{"formula": "AsHfSbZr", "sg": "P3̄m1", "case": "(112̄0) surface plane, 9.7 Å film", "xc": "rev-vdW-DF2", "E_vac − EF [eV]": 4.2}
{"formula": "IMg₂S₂Te₅Zn₆", "sg": "P1", "case": "close pair", "xc": "r²SCAN+D3(BJ)-ATM", "remark": "doubtful: it includes the strain energy of another functional's geometry", "pair interaction energy E_int (negative values indicate attraction) [eV]": -0.648}
{"formula": "Al2SiS", "sg": "I-42d", "case": "Zn substituting for Al, 1 in 32", "xc": "r²SCAN", "net magnetic moment of the simulation cell (spin only) [μB]": 1, "largest local spin magnetic moment μ_spin [μB]": 0.139}
{"formula": "titanium tungsten molybdenum carbide (Ti₂WMoC₄)", "sg": "R3m", "case": "(112̄0) surface plane, 7.6 Å film", "xc": "LDA", "E_vac − EF [eV]": 4.2}
{"formula": "MgCdZn3Te5", "sg": "Imm2", "case": "(010) surface, 8.8 Å film", "xc": "GGA-PBEsol", "electron affinity [eV]": 3.5}
{"formula": "rubidium potassium zinc phosphide (RbKZn₂P₂)", "sg": "P3̄m1", "xc": "HSE12", "calculated Eg (direct) [eV]": 1.783, "hole eff. mass (directional harmonic avg.) [mₑ]": 0.242}
{"formula": "ZrTaC2", "sg": "R-3m", "case": "neutral C vacancy (next to 6 Ta), 32-atom cell, from the pure elements", "xc": "r²SCAN+SOC", "defect formation enthalpy ΔHf [eV]": 0.9}
{"formula": "intermetallic K₂Pt", "sg": "Fm3̄m", "case": "(111) surface plane, 8.6 Å film", "xc": "HISS", "calculated Eg (direct) [eV]": 2.401}
{"formula": "NbS₃Se₂Sn₂Te", "sg": "Cm", "xc": "HSE06+D3(BJ)", "calculated band gap [eV]": 0.0}
{"formula": "SbSe₂", "case": "free-standing 2D crystal", "xc": "GGA-PBEsol", "IP [eV]": 5.1}
{"formula": "lanthanum rhodium nickel arsenide (La₂Rh₄NiAs₃)", "sg": "C222", "case": "Ge-for-As substitution (4-fold site), 1 in 9", "xc": "GGA-PBEsol", "remark": "doubtful: it relaxed to a cell whose proportions differ from the given one's by over 8%", "electronic DOS in a window of about ±0.4 eV centered on the Fermi energy [states/eV per atom]": 0.825, "near-EF spin polarization [%]": -2.82, "net magnetic moment of the simulation cell (spin only) [μB]": 0.629, "largest local spin magnetic moment μ_spin [μB]": 0.143}
{"formula": "Sr2Pt4Si3", "sg": "C2", "case": "neutral Si-on-Pt antisite (3-fold site), 36-atom cell, from the pure elements", "xc": "LDA", "remark": "doubtful: it includes the strain energy of another functional's geometry", "defect formation enthalpy ΔHf [eV]": 1.0}
{"formula": "manganese titanium chromium telluride (Mn₂TiCrTe₆)", "sg": "R3", "case": "Fe-for-Mn substitution (next to 6 Te and 1 Ti), 1 in 8", "xc": "HISS", "electronic DOS in a window of about ±0.4 eV centered on the Fermi energy [states/eV per atom]": 0.376, "near-EF spin polarization [%]": 16.60, "net magnetic moment of the simulation cell (spin only) [μB]": 9.539, "largest local spin magnetic moment μ_spin [μB]": 4.615}
{"formula": "intermetallic CoNi₂Cu", "sg": "R3̄m", "case": "(112̄0) surface plane, 4.9 Å film", "xc": "GGA-PBEsol", "electronic DOS in a window of about ±0.2 eV centered on the Fermi energy [states/eV per atom]": 1.132, "near-EF spin polarization [%]": -68.15, "largest local spin magnetic moment μ_spin [μB]": 1.942}
{"formula": "intermetallic BaSrPt", "sg": "F4̄3m", "case": "Al-for-Pt substitution, 1 in 8", "xc": "r²SCAN", "remark": "doubtful: the moment doesn't fit the electron count, so bands are partly filled on this k-mesh", "net magnetic moment of the simulation cell (spin only) [μB]": 1.751, "largest local spin magnetic moment μ_spin [μB]": 0.326}
{"formula": "intermetallic Mg₄ZnIn₅", "sg": "P1̄", "xc": "rev-vdW-DF2", "remark": "doubtful: it includes the strain energy of another functional's geometry", "formation energy from the elements [eV atom⁻¹]": 0.0}